Within r2SCAN+rVV10, the reaction AsH3(g) → AsH2* + H* (dissociative adsorption; AsH2 goes to the Ga atom and H to the Sb atom) at two bonded surface atoms (bare Ga and bare Sb) on adsorbate-free GaSb(110) (1.58 nm² cell) is found to have a Bader partial charge of the reacting antimony atom at the transition state of -0.17 e, a Bader partial charge of the reacting gallium atom at the transition state of 0.45 e, a Bader partial charge of the reacting arsenic atom at the transition state of 0.38 e and a Bader partial charge of the reacting hydrogen atom at the transition state of -0.24 e.